- (100)-oriented monoclinic InGaTe$_{3}$ surface in No. 5, 6.4 Å slab: HSE surface energy 0.18 J/m^2
- orthorhombic InMnF$_{3}$ in No. 40: r2SCAN+rVV10 (remark: not the ground state; doubtful: it relaxed to a cell whose proportions differ from the given one's by over 8%) mean atomic volume 17.2 Å^3/atom
- Ga3NAsSb in Cm: r2SCAN+SOC (remark: doubtful: it includes the strain energy of another functional's geometry) E$_{f}$ -0.19 eV per atom
- CuPtF6 in P-1, Cr substituting for Cu (site 1 of 2), 1 in 6: B3LYP (remark: doubtful) theoretical widest gap in the density of states around E$_{F}$ 1.565 eV
- monoclinic Fe$_{3}$Co$_{8}$Ni$_{2}$ in No. 12: GGA-PBEsol net spin moment 1.66 Bohr magnetons per atom
- BaCaMgZn in F-43m: r²SCAN density of electronic states g(E) within roughly 0.4 eV on either side of the Fermi level 0.819 states/eV per atom
- (101)-oriented tetragonal Nb$_{5}$IrRh$_{4}$ surface in No. 123, 8.4 Å slab: HISS (remark: doubtful) density of electronic states g(E) within roughly 0.2 eV on either side of the Fermi level 0.561 states/eV per atom
- hexagonal Na$_{3}$LiB$_{4}$C$_{4}$ in No. 187: HSE hole effective mass m$_{h}$* harmonically averaged over directions 0.327 m_e, VRH shear modulus G 113.5 GPa, E$_{Hill}$ 271.1 GPa, elastic modulus C$_{11}$ 544.7 GPa, elastic modulus C$_{12}$ 81.26 GPa, elastic modulus C$_{13}$ 0.36 GPa
- CuO in P42/mmc, Pb substituting for Cu, 25% Pb: DFT-LDA density of electronic states g(E) within roughly 0.4 eV on either side of the Fermi level 0.460 states/eV per atom
- RbK2Bi in Fm-3m, Sr substituting for Rb, 1 in 8: TASK max. atomic spin moment m$_{s}$ 0.072 μ_B
- TaPd8 in I4/mmm, (100) surface, 8.2 Å film: r²SCAN average nearest-neighbor distance ⟨d$_{NN}$⟩ 2.686 Å, separation of the film's two opposite outermost atomic planes 6.836 Å, minimum interatomic distance 2.664 Å
- (10$\bar{1}$0)-oriented hexagonal Zr$_{3}$PdAu$_{2}$Zn$_{3}$ surface in No. 189, 19.3 Å slab: HSE work function Φ 4.10 eV